Simulation summary

[HSE06] SrCaS2 (I41/amd): cell volume per atom = 25.4 Å^3/atom
[PBEsol] Ba2V2Ni2AsP3 (C2): cell volume per atom = 19.1 Å^3/atom
[r²SCAN] monoclinic BaSe3Si (C2/m, no. 12): cell volume per atom = 29.2 Å^3/atom
[PET-OMAD-S (machine-learned potential)] monoclinic Ba4PPt (C2/c, no. 15): cell volume per atom = 43.9 Å^3/atom